First-principles data

formula & symmetry & system & theory & lattice thermal conductivity within one 100 nm grain (a) [W/(m K)] & lattice thermal conductivity within one 100 nm grain (b) [W/(m K)] & lattice thermal conductivity within one 100 nm grain (c) [W/(m K)] \\
\hline
tetragonal CdBeGe$_{2}$P$_{4}$ & I$\bar{4}$ & 600 K & r2SCAN meta-GGA & 4.3 & 4.3 & 3.2 \\
2-manganese tetraphosphide & P$\bar{1}$ & 600 K & r2SCAN meta-GGA & 18 & 16 & 16 \\
orthorhombic gallium niobate & Pnc2 & 600 K & r2SCAN meta-GGA & 3.1 & 2.8 & 2.0 \\
rhombohedral Sr$_{2}$TeSe & R$\bar{3}$m & 300 K & r2SCAN+rVV10 & 5.6 & 5.6 & 6.0 \\
orthorhombic KGaSe$_{2}$O$_{6}$ & Pnma & 300 K & r2SCAN meta-GGA & 1.2 & 3.0 & 0.92 \\
trigonal Mg$_{2}$SrP$_{2}$ & P$\bar{3}$m1 & 600 K & r2SCAN meta-GGA & 2.9 & 2.9 & 1.9 \\
monoclinic MgMnO$_{5}$P & Cc & 300 K & r2SCAN+U & 3.1 & 3.4 & 3.4 \\
ilmenite NaSbO3 & R-3 & at 300 K & r2SCAN meta-GGA & 7.6 & 7.6 & 2.1 \\
rhombohedral gadolinium oxyfluoride & - & 300 K & r2SCAN meta-GGA & 5.5 & 5.5 & 3.3 \\
trigonal ZnMg$_{2}$O$_{3}$ & P$\bar{3}$m1 & 300 K & r2SCAN meta-GGA & 11 & 11 & 4.7 \\
rhombohedral ZnSnB$_{2}$O$_{6}$ & R$\bar{3}$ & 300 K & r2SCAN meta-GGA & 7.4 & 7.4 & 5.0 \\
TbB3O6 & Pbcn & at 600 K & r2SCAN meta-GGA & 1.9 & 2.0 & 5.6 \\